HSE run on ordered PbHg₂Se₁.₅S₁.₅ (space group P1) finished: calculated band gap = 1.81 eV
r²SCAN run on MnGa (space group P2₁3), at p = 5 GPa finished: lowest optical phonon at the zone centre (negative if imaginary) = 68.02 cm⁻¹
SevenNet-l3i5 (machine-learned potential) run on CoBi₂O₆ (space group P-31m), under uniaxial strain of +2.4% in the [0001] direction, other dimensions fixed finished: energy relative to the unstrained cell = 2.229 meV/atom, uniaxial stress, positive in tension = 2.187 GPa
r2SCAN+D3(BJ) run on ZrSn₂S₂Se₄ (space group P3m1) finished: volume = 25.0 Å³ per atom
DFT-LDA run on GaAl₂P₂As (space group I-4m2) (remark: doubtful: it includes the strain energy of another functional's geometry) finished: formation energy = -0.49 eV per atom
r2SCAN+rVV10 run on Ca₄Pt₂FeNiN₂ (space group I4/mmm), +0.8% biaxial strain parallel to (001) finished: density of states within about 0.2 eV of the Fermi level = 0.252 states/eV per atom, spin polarisation near the Fermi level = 58.49 %, largest spin moment on one atom = 2.211 μB
DFT-LDA run on Mg₄PtCu (space group I422) (remark: doubtful) finished: density of states within about 0.2 eV of the Fermi level = 0.426 states/eV per atom
r²SCAN run on LuScIn₄S₈ (space group C2/m), -2% biaxial strain parallel to (010) finished: density of states within about 0.4 eV of the Fermi level = 0.383 states/eV per atom, energy relative to the unstrained cell = 4.399 meV/atom, mean in-plane stress, positive in tension = -1.417 GPa
GGA-PBEsol run on Cs₂VMnF₆ (space group Fm-3m), lattice parameters set to Rb₂VMnF₆ values (remark: without LO-TO splitting) finished: highest zone-center phonon = 456 cm⁻¹
r²SCAN run on ScAu₄ (space group I4/m), uniaxially strained by +1.6% along [110] finished: lattice constant c = 4.015 Å, density = 15.55 g/cm³, mean distance to the nearest neighbour = 2.880 Å, shortest distance from Au to its first shell of neighbours = 2.872 Å, longest distance from Au to its first shell of neighbours = 3.054 Å, mean transverse strain = -0.572 %
HSE run on YNbAl₄ (space group F-43m) finished: calculated band gap = 0.00 eV
r²SCAN run on CuIn₃Sb₂Te₂ (space group P-4m2), uniaxially strained by -1% along [100] finished: lattice constant c = 12.76 Å, density = 5.767 g/cm³, mean distance to the nearest neighbour = 2.736 Å, shortest distance from Cu to its first shell of neighbours = 2.608 Å, longest distance from Cu to its first shell of neighbours = 2.616 Å, mean transverse strain = 0.284 %
GGA-PBEsol run on TaVMoRu (space group P4mm), +1% biaxial strain parallel to (100) finished: density of states within about 0.2 eV of the Fermi level = 0.477 states/eV per atom, mean Fermi velocity = 3.650 10⁵ m/s, energy relative to the unstrained cell = 4.561 meV/atom, mean in-plane stress, positive in tension = 4.877 GPa
GGA-PBEsol run on WPtCd (space group P4/nmm) finished: volume = 16.6 Å³ per atom
optPBE-vdW run on w-boron nitride, under +2.25% shear between [1-100] and [11-20] finished: energy relative to the unstrained cell = 3.754 meV/atom, shear stress = 8.870 GPa
GGA-PBEsol run on Cs₂TiF₄Cl₂ (space group C2/m), at p = 1 GPa finished: lattice constant a = 10.81 Å, lattice constant b = 6.830 Å, lattice constant c = 6.828 Å, density = 3.907 g/cm³, mean distance to the nearest neighbour = 2.278 Å, shortest distance from Ti to its first shell of neighbours = 1.857 Å
HSE run on CaBiO2I (space group I4mm) (remark: without LO-TO splitting) finished: highest zone-center phonon = 449 cm⁻¹
r²SCAN run on HfAuAl (space group F-43m), +1% biaxial strain in the (001) plane, other dimensions held finished: energy relative to the unstrained cell = 3.776 meV/atom, mean in-plane stress, positive in tension = 2.940 GPa
GGA-PBEsol run on ZrAuAg2 (space group I-4m2) finished: volume = 17.8 Å³ per atom
HSE run on ordered CaCu₂Se₀.₅S₁.₅ (space group Cm) finished: highest zone-centre vibration of the computed cell = 288.3 cm⁻¹, energy of mixing from CaCu2S2 and CaCu2Se2 in the P-3m1 structure = 5.788 meV/atom
AM05 run on Ba₂N₂H (space group C2/c) finished: volume = 20.3 Å³ per atom
optB88-vdW run on ordered Hg₀.₄Zn₀.₆S₀.₄Te₀.₆ (space group Imm2), uniaxially strained by +2% along [100] finished: volume = 28.8 Å³ per atom
N12 run on TaSi2C3 (space group P3m1), +1% uniaxial strain along [0001] finished: density of states within about 0.2 eV of the Fermi level = 0.422 states/eV per atom, energy relative to the unstrained cell = 1.411 meV/atom, uniaxial stress, positive in tension = 4.016 GPa
AM05 run on Mn5W (space group C2/m) (remark: doubtful: it includes the strain energy of another functional's geometry) finished: formation energy = 0.10 eV per atom